| Crystal | Symmetry | System | Functional | Result |
|---|---|---|---|---|
| CHf3N3V | Amm2 | +3% shear strain between [010] and [001] | PBE+rVV10L | density of states within about 0.2 eV of the Fermi energy 0.364 states/eV per atom; spin polarisation of the electronic states near the Fermi level 12.63 %; maximum spin magnetic moment on a single atom 0.958 Bohr magnetons |
| TiWIr2 | P4/mmm | - | DFT (PBEsol) | density of states within about 0.2 eV of the Fermi energy 0.848 states/eV per atom; mean magnitude of the group velocity on the Fermi surface 4.444 10⁵ m/s |